{"formula": "trigonal SrAt₂", "sg": "P-3m1", "xc": "r²SCAN+rVV10", "maximum phonon frequency [1/cm]": 145, "zone-center wavenumber ν_LO of the highest longitudinal mode [1/cm]": 145, "average phonon frequency [1/cm]": 68, "θ_D (from mean phonon frequency) [K]": 131, "width of the largest phonon bandgap [1/cm]": 35, "phonon zero-point energy E_ZP [meV per atom]": 12.7}
{"formula": "rhombohedral InSbTe₂", "sg": "R3m", "xc": "r²SCAN + spin-orbit coupling", "remark": "The undoped crystal's own electrons and holes change the coefficient by 10 μV/K or more up to 10²⁰ per cm³ at 300 K, up to 10²⁰ at 600 K and up to 10²⁰ at 900 K, and the second set's often at heavier doping and lower temperature too. Those values hang on the overlap, and on giving electrons and holes the same relaxation time. r2SCAN can close a real gap. HSE06 gives these bands no gap", "electrical conductivity per relaxation time σ/τ of the undoped material at room temperature [×10¹⁸ per Ω m s]": 14, "electrical conductivity per relaxation time σ/τ of the undoped material at 600 K [×10¹⁸ per Ω m s]": 21, "electrical conductivity per relaxation time σ/τ of the undoped material at 900 K [×10¹⁸ per Ω m s]": 30}
{"formula": "monoclinic BiInTe₃", "sg": "P2₁/m", "case": "negative charge carriers (e⁻)", "xc": "HSE06 + spin-orbit coupling", "Seebeck coefficient at 900 K and a carrier concentration of 1e+18 cm⁻³ [uV/K]": -83, "Seebeck coefficient at 900 K and a carrier concentration of 1e+19 cm⁻³ [uV/K]": -116, "Seebeck coefficient at 900 K and a carrier concentration of 1e+20 cm⁻³ [uV/K]": -137}
{"formula": "pyrochlore In₂Si₂O₇", "xc": "r²SCAN", "average on-site IFC (In) [N/m]": 272, "average on-site IFC (Si) [N/m]": 440, "average on-site IFC (O) [N/m]": 294}